DFT results

PBE0-D3(BJ)//ωB97X-D3(BJ) predicts that the gas-phase dissociation Mg(OH)(OEt) → Mg(OEt) + OH (remark: not checked against measurements) has a bond dissociation energy D_0 of 4.38 eV.

r2SCAN on HSE06 geometries predicts that ruthenium in an interstitial position in monoclinic HfO₂ (charge +3, spin 1/2, about Ci symmetry, nucleus: Hf with 7 O at 2.03 to 2.22 Å, 3.0 Å from the atom with the most spin, mean of 2 alike) has a net unpaired spin inside the atomic Voronoi polyhedron of 0.000 electrons.

ωB97M-V without VV10//ωB97X-D3(BJ) predicts that gaseous SiF3 (name: silicon trifluoride) has a μ_tot of 1.22 D.

ωB97M-V//r2SCAN+rVV10 gives the etch step (*O)3Si(CH3) + HF(g) → (*O)3SiF + CH4(g) (HF replacing CH3) on α-cristobalite SiO2(101) with 4.9 Si-CH3 per nm² (1.63 nm² slab cell) (remark: not checked against measurements) a ΔE_ads before reaction (negative if bound) of -0.41 eV, a reaction energy from the separated reactants to the separated products of -1.59 eV, an energy of the adsorbed products relative to the separated reactants, before desorption of -1.67 eV and a product desorption energy of 0.07 eV.

r2SCAN with HSE06 band edges predicts that chromium incorporated on the germanium sublattice in ordered Ge₀.₂₅Si₀.₇₅ in P4̄m2 (ordered alloy) (remark: less sure for a partly filled d or f shell; a charge may not be stable; this method missed its lab check) has a (0/-) defect level above the top of the valence band of 0.85 eV and a (0/-) defect level below the bottom of the conduction band of 0.08 eV.

transition-state theory on HSE06-D3(BJ)//r2SCAN+rVV10 gives bis(ethylbenzene)molybdenum adsorbed on amorphous Ta2O5 with 4.7 OH per nm² (1.27 nm² cell) (remark: not checked against measurements; crowded by its periodic images; one patch of a glass that a learned potential made; the slab has a lower form) a molecular desorption activation energy from the local Arrhenius slope at 250 °C of 1.50 eV, a 150 °C rate constant for desorption as the intact molecule, as log10(k/s⁻¹) of 0.5, a 250 °C rate constant for desorption as the intact molecule, as log10(k/s⁻¹) of 4.0, a 350 °C rate constant for desorption as the intact molecule, as log10(k/s⁻¹) of 6.3 and a 450 °C rate constant for desorption as the intact molecule, as log10(k/s⁻¹) of 7.9.

ωB97X-D3(BJ) gives gaseous Si(CF3)Cl2⁻ (singlet, anion of: dichloro(trifluoromethyl)silicon) a zero-point vibrational energy of 0.454 eV, a smallest harmonic wavenumber of 55 1/cm and a maximum harmonic vibrational wavenumber of 1199 1/cm.

r²SCAN predicts that Si segregant at the Σ3 (111)[11̄0] STGB in bcc Mo (on a Mo site at a distance of 1.9 Å from the grain boundary plane, 1 solute atom per 0.69 nm² of boundary) (remark: this method missed its lab check) has an energy of the segregated solute minus that of the solute on a substitutional site in bulk Mo of -0.10 eV.

transition-state theory on r2SCAN+rVV10 predicts that the reaction Hf(NEtMe)4 → Hf(NEtMe)3* + NEtMe* (Hf(NEtMe)4 = tetrakis(ethylmethylamido)hafnium) at a full inhibitor layer of butanethiol (bound by BuSH → C4H9S* + ½ H2; 6.1 per nm²), less one molecule per cell, on bare Cu(111) (1.48 nm² cell, gas at 10 Pa) (remark: not checked against measurements; a surface atom is drawn up, over an unknown barrier; from a constrained structure, not a true saddle; with estimated vibrations) has a log10 of the attempt frequency for reaction from the adsorbed state in s⁻¹ at 250 °C of 10.9 and a decadic logarithm of the rate coefficient in s⁻¹ for reaction out of the adsorbed state at 250 °C of -26.3.

r²SCAN predicts that an O atom (bonded to 3 In; 3.25 Å from the defect) at interstitial H (charge -1; as H on metal; nearest metals In at 1.8 Å, Ga at 1.8 Å, In at 3.1 Å, Ga at 3.1 Å and In at 3.4 Å) in amorphous indium gallium zinc oxide with an atomic ratio of In:Ga:Zn = 3:1:1 (remark: not checked against measurements; a learned potential made the glass; usually not the lowest form at this charge; without the cell's charged background, about 0.2 eV higher per unit of positive charge; with the core hole its sign may differ) has an O 1s binding energy shift without final-state effects, relative to the O average in the defect-free film of -0.44 eV and an O 1s binding energy shift without final-state effects, relative to the same atom in the absence of the defect of -0.05 eV.

HSE06 predicts that nitrogen incorporated on the oxygen sublattice in rock-salt MgO (charge +1, spin 1, about D3d symmetry, nucleus: Mg with 5 O at 2.01 to 2.10 Å and 1 N at 2.22 Å, 2.22 Å from the atom with the most spin, mean of 6 alike) (remark: the isotropic part lacks core polarization) has a ²⁵Mg Fermi contact term a_iso of 1.81 MHz and an axial component b of the ²⁵Mg hyperfine tensor (A∥ = A_iso + 2b) of -0.57 MHz.

GGA-PBEsol predicts that the step along [1-10] on the (110) surface of WSi₂ (C11b structure, unreconstructed, one layer high, from the vicinal (2 2 -1) surface with terraces 15.6 Å wide, lowest-energy edge termination in PBEsol at midway chemical potentials, whose least coordinated atom is Si with 5 neighbours, with 1 more Si atom per period than the crystal and its terraces would have, mean over the Si atoms with 8 neighbours within 3.13 Å) has a displacement u⊥ from the bulk lattice site (normal to the vicinal plane, positive outwards) of 0.04 Å and an average relative bond-length change Δd/d_bulk of 0.4 %.

DD-PBE0 gives a-In-Ga-O (In:Ga = 1:1) containing an O_i defect (site relaxing to a peroxide at q = 0, first O: d(O–Ga) = 1.93, 1.94 Å, second O: d(O–Ga) = 1.98 Å, d(O–In) = 2.15 Å) (remark: a learned potential made the glass; not checked against measurements, and a related check on crystals missed; one site in one model; includes a lasting rearrangement of the glass) a (0/2-) defect level below the bottom of the conduction band of 1.73 eV and a (0/2-) defect level above the top of the valence band of 2.01 eV.

harmonic transition-state theory on RPBE//rev-vdW-DF2 gives the reaction CH2C* → CHC* + H* on Al-terminated θ-CuAl2(001) a log10 of the forward rate constant in s⁻¹ at 200 °C of -1.1, a log10 of the forward rate constant in s⁻¹ at 300 °C of 1.5 and a log10 of the forward rate constant in s⁻¹ at 400 °C of 3.2.

CCSD(T)//ωB97X-D3(BJ) gives SiHI⁻ formation by electron attachment to gas-phase SiHBrI with loss of a neutral bromine atom (remark: not checked against measurements) a 0 K thermochemical limit for the reaction of 1.07 eV.

scalar-relativistic r2SCAN gives a pair of neutral Ru and Cs atoms in vacuum (most stable electronic state found) an energy of the highest occupied orbital at an internuclear distance of 0.8 Å of -2.21 eV, an energy of the highest occupied orbital at an internuclear distance of 0.9 Å of -2.08 eV, an energy of the highest occupied orbital at an internuclear distance of 1 Å of -3.25 eV, an energy of the highest occupied orbital at an internuclear distance of 1.1 Å of -4.40 eV, an energy of the highest occupied orbital at an internuclear distance of 1.2 Å of -5.59 eV and an energy of the highest occupied orbital at an internuclear distance of 1.3 Å of -5.20 eV.

LAK on r2SCAN geometries predicts that an O atom (neighbours Zn at 1.86 Å (which has 3 O), In at 2.15 Å (6 O), In at 2.17 Å (6 O), In at 2.31 Å (5 O); 2.54 Å from the defect) at an O vacancy (charge 0; the missing O was bonded to 2 In, 1 Ga and 1 Zn; nearest metals Ga at 1.7 Å, In at 2.1 Å, In at 2.4 Å, Zn at 2.7 Å and Zn at 2.9 Å) in amorphous In-Ga-Zn oxide (In:Ga:Zn = 2:1:3) (remark: such values missed their lab check; a learned potential made the glass; it may ionize in a larger cell) has an oxygen-17 quadrupolar coupling C_Q of 2.29 MHz and an EFG asymmetry parameter η of 0.69.

ωB97X-D3(BJ) gives gaseous RuH(NHSi(NH2)3)(C6H6) a μ_tot of 1.87 D.

ωB97X-D3(BJ) gives gaseous Rh(EtCp)2⁻ (triplet, anion of: bis(ethylcyclopentadienyl)rhodium) (remark: a ground state's spin is unsure) a Hirshfeld charge of the rhodium atom of 0.28 e, a Hirshfeld charge on each ethylcyclopentadienyl ligand of -0.64 e, a Hirshfeld spin density on Rh of 1.45 and a Hirshfeld spin population on each ethylcyclopentadienyl ligand of 0.28.

r2SCAN on HSE06 geometries predicts that boron incorporated on the germanium sublattice in quartz-type GeO₂ (charge +1, spin 1, about C1 symmetry, nucleus: Ge with 4 O at 1.72 to 1.83 Å, 4.13 Å from the atom with the most spin) (remark: a lower, rearranged state exists; the isotropic part lacks core polarization) has an isotropic ⁷³Ge hyperfine constant of 7.01 MHz and a ⁷³Ge axial hyperfine parameter b (defined by A∥ = a + 2b) of -0.11 MHz.

ωB97M-V//ωB97X-D3(BJ) gives gaseous GeH2(C2H4) (name: (ethylene)dihydridogermanium) an energy of the relaxed cation relative to the cation at the neutral geometry of -0.52 eV.

PBE0-D3(BJ) predicts that gaseous Rh(acac)(C4H6) (C4H6: butadiene, acac: acetylacetonato) has a d(Rh-O), centre to ligand of 2.033 Å, a closest Rh-C separation between the central atom and its ligands of 2.066 Å, a d_max(Rh-C), center to ligand of 2.110 Å, an intrinsic atomic orbital partial charge on the central rhodium of 0.67 e and a Bader charge of the central Rh atom of 0.72 e.

GGA-PBEsol gives wurtzite AlN with oxygen substituted on 12.5% of anion sites and a compensating cation-vacancy concentration of 4.17% of cation sites (fully relaxed Al₄₆N₄₂O₆ supercell, single-domain) (remark: the same calculation in r2SCAN+rVV10 missed its lab check) a 33 component of the piezoelectric strain tensor d of 6.7 pm/V, a 31 component of the piezoelectric strain tensor d of -3.2 pm/V, a 15 component of the piezoelectric strain tensor d of -3.3 pm/V and an effective d33,f of a film clamped by its substrate, along c of 4.75 pm/V.

ωB97M-V//ωB97X-D3(BJ) gives dissociative electron ionisation of an isolated SeOF₄ molecule into SeF₄⁺, atomic oxygen and 2 outgoing electrons (remark: not checked against measurements) a 0 K thermochemical limit for the reaction of 14.13 eV.

B2GP-PLYP-D3(BJ)//ωB97X-D3(BJ) gives the removal of CH₂OH from gaseous C₂F₅CH₂OH to leave C₂F₅ (parent molecule: 2,2,3,3,3-pentafluoro-1-propanol) (remark: not checked against measurements) a bond dissociation energy D_0 of 3.83 eV.

PBEsol ΔSCF on r2SCAN+rVV10 geometries gives a C atom (bonded to 2 H and 2 C; one of 2 alike) of intact adsorbed 3-hexyne on bare W(110) surface (surface coverage 0.88 nm⁻²) (remark: not checked against measurements) a core-level C 1s binding-energy shift (relative to C bonded to 2 H and 2 C in gaseous hexyne, after adding the adsorbate-free surface's work function) of -1.49 eV.

ωB97M-V//ωB97X-D3(BJ) gives the dissociation of an isolated GeHI molecule into GeI and H⁻ upon capture of a free electron (remark: not checked against measurements) a 0 K thermochemical limit for the reaction of 1.97 eV.

RPBE//r2SCAN+rVV10 gives the reaction ZnI* + F* + SiI4(g) → ZnI2* + SiFI3(g) at a top Zn atom (originally bonded to 5 F) on (110) ZnF₂ surface (1.65 nm² slab cell) (remark: not checked against measurements; a state may be metastable) a ΔE_uptake of the ligand of -0.17 eV.

HSE06 predicts that Agᵢ migration in cubic diamond (C) (path: the lowest for long-range travel, charge +1) (remark: the same calculation in r2SCAN missed its lab check) has a migration volume ΔVm = ∂Em/∂P of -0.5 Å³, a ∂Em/∂ε_biax in the (001) plane, tensile strain positive of 26 meV/%, a lower limit over orientations of the slope of hopping barrier versus tensile strain, uniaxial loading along [110] of -276 meV/% and a (∂Em/∂ε)_max over orientations, uniaxial stress along [110], tension positive of 284 meV/%.

r2SCAN+rVV10 on rescaled r2SCAN geometries predicts that Sᵢ migration in RuSi in Pm3̄m (remark: not checked against measurements; the small cell strains the interstitial, raising its energy; the small cell strains the saddle, raising its energy) has a classical energy barrier to three-dimensional migration (no ZPE) of 1.08 eV and an energy barrier to diffusion in 3D with zero-point vibrational energy from r2SCAN of 1.07 eV.

GGA-PBEsol predicts that wurtzite Al₀.₇₅Sc₀.₂₅N with C and O substituting for 2.08% and 2.08% of the anions, respectively (cell and ions relaxed to zero stress, single Al₃₆Sc₁₂CN₄₆O SQS cell) has a κ⊥ (static, perpendicular to c, fixed strain) of 9.62 and an εzz (static, z ∥ c) at constant strain of 13.80.

ωB97M-V//ωB97X-D3(BJ) gives the gas-phase dissociative ionization e⁻ + Ti(OMe)2 → Ti(OMe) + OCH3⁺ (rearranged) + 2 e⁻ (remark: not checked against measurements; unsure, as CCSD(T) disagrees; a ground state's spin is unsure) a 0 K thermochemical limit for the reaction of 12.05 eV.